Computed values

crystal; space group; system; method; result
zinc-blende GaAs; F-43m; Cu on Ga's site next to N on As's site; HSE06 hybrid DFT; "trap level Et − Ev (0/-1) 0.12 eV; trap depth Ec − Et (0/-1) 1.23 eV; trap level Et − Ev (-1/-2) 0.46 eV; trap depth Ec − Et (-1/-2) 0.89 eV"
AuCl; I41/amd; Se on Cl's site; DD-RSH-CAM; "trap level Et − Ev (0/-1) 1.69 eV; trap depth Ec − Et (0/-1) 1.34 eV"